Computed values

TiNiGe, slab model of the (110) surface, about 8 Å thick (on the ordered crystal's own axes), with Si for the outermost Ge by optB88-vdW → electron affinity 3.78 eV
dicopper oxide (Cu2O) (No. 63), (1 0 0) facet, 3.7 Å film by HSE06 → electron affinity 3.54 eV [lab value: Cu2O (cuprite, Pn-3m): electron affinity 3.1 eV (300 K, approximate value)]
CsSnS3 (No. 2), (1 1 0) facet, 14.4 Å film by r2SCAN+rVV10+SOC → electron affinity 3.12 eV
Pt2S3Se (Cm), sheet, 2 layers by WC (remark: doubtful) → electron affinity 5.07 eV
AgHg2BSe4 (No. 82), (1 0 0) facet, 14.4 Å film by HSE12 → electron affinity 5.03 eV
KNaZnO2 (No. 15), (0 1 0) facet, 9.6 Å film by r2SCAN → electron affinity 0.88 eV
BaGaAlTe4, slab model of the (100) surface, about 8 Å thick (on the ordered crystal's own axes), with Se for the outermost Te by TASK → electron affinity 2.66 eV
GeO2, (001) film, about 10 Å thick by HISS → electron affinity 5.04 eV
hafnium triselenide (HfSe3), ultrathin sheet by PBEsol → electron affinity 5.07 eV
magnesium tin nitride (MgSnN2), slab model of the (100) surface, about 9 Å thick ({10-10} on the underlying hexagonal axes), with Pb for the outermost Sn by HSE12 → electron affinity 4.53 eV
Pb2SnSe3 (No. 65), (1 0 0) facet, 9.1 Å film by PBEsol → electron affinity 3.84 eV
K3Na2I5 (No. 71), (0 1 0) facet, 13.7 Å film by HSE06 → electron affinity 1.61 eV
diindium tritelluride (In2Te3) (No. 167), (10-11) facet, 6.1 Å film by vdW-DF → electron affinity 4.55 eV
GaAlP2 (No. 166), (11-20) facet, 9.6 Å film by r2SCAN+rVV10 → electron affinity 4.29 eV
As2O3, sheet by r2SCAN → electron affinity 2.12 eV
BaCu2HfSe4 (No. 23), (0 1 0) facet, 11.5 Å film by r2SCAN → electron affinity 3.89 eV
Sn2Te5 (No. 12), (1 0 0) facet, 17.5 Å film by PBEsol → electron affinity 4.18 eV
Cd2OS (No. 8), (0 1 0) facet, 7.7 Å film by HSE06 → electron affinity 4.26 eV
α-Zr2N2S, (11-20) facet, 3.6 Å film by WC → electron affinity 3.86 eV
InAlTe2 (R3m), (11-20) surface, 8.1 Å film by PBEsol → electron affinity 4.38 eV
Ga3Al2As4Sb (No. 8), (0 1 0) facet, 4.1 Å film by r2SCAN → electron affinity 3.60 eV
K3Na3Bi2 (No. 156), (11-20) facet, 5.6 Å film by PBEsol → electron affinity 2.30 eV
Zn6S5Se (No. 157), (10-10) facet, 5.7 Å film by LDA → electron affinity 3.69 eV
Y4CuIn (P21/m), (010) surface, 3.5 Å film by r2SCAN+SOC → electron affinity 2.75 eV